LDA gives tin incorporated on the ruthenium sublattice (SnRu) in Ru₂ZrBa₃O₉ (P6₃/mmc) (site fraction 1/4) a N(E) within ~0.4 eV of EF of 0.444 states/eV per atom.

HSE06 gives a neutral In vacancy (10-fold site) in Ba4SrIn6 (P-6m2) (33-atom cell) a N(E) within ~0.4 eV of EF of 0.564 states/eV per atom.

HISS predicts that indium incorporated on the silicon sublattice (InSi) (site 1 of 2) in Mo₂TiSi₂C₅ (P3m1) (site fraction 1/8) has a N(E) within ~0.4 eV of EF of 0.319 states/eV per atom.

WC gives nitrogen incorporated on the oxygen sublattice (NO) (next to 4 Ba and 2 La) in LaBa₃O₄ (P1̄) (site fraction 1/16) a N(E) within ~0.4 eV of EF of 0.190 states/eV per atom.

MN15-L gives zinc incorporated on the gold sublattice (ZnAu) (6-fold site) in Au₅La (P6/mmm) (dopant: Zn, 10%) a N(E) within ~0.4 eV of EF of 0.566 states/eV per atom.

rMS-RPBEl gives a neutral vacancy on the selenium sublattice (VSe) in indium(I) selenide (P6₃/mmc) (24-atom supercell) a N(E) within ~0.4 eV of EF of 0.345 states/eV per atom.

PBEsol predicts that zinc incorporated on the cobalt sublattice (ZnCo) in CoNbTa (Fmmm) (site fraction 1/12) has a N(E) within ~0.4 eV of EF of 0.983 states/eV per atom.

MS1 gives InRu₄Nb₃ (R3̄m) a N(E) within ~0.4 eV of EF of 1.003 states/eV per atom.